First-principles data

We ran PBEsol on trigonal ordered Sc0.5In0.5N [P3m1] and found that its calculated lowest direct band-gap energy E_dir is 1.471 eV.